Computed values

Q: What does DFT (r2SCAN) give for monoclinic (P21/c) Hf0.5Zr0.5O2 with Sr on 6.25% of the cation sites and compensating vacancies on 3.12% of the O sites (clamped to the polar phase's (001) plane at +2% biaxial strain, in its own lowest orientation, one quasi-random Hf15Zr15Sr2O62 cell) (remark: not checked against measurements)?
A: The energy relative to the polar o-phase (Pca2_1) film is -52.8 meV per formula unit.